Simulation summary

| compound | space group | case | theory | calculated widest gap near the Fermi level [eV] | calculated gap between filled and empty levels [eV] |
|---|---|---|---|---|---|
| Ca1 Ga1 I3 | C2/m, No. 12 | neutral Ca-site vacancy, supercell size: 30 atoms | DFT-HSE06 | 2.078 | 2.078 |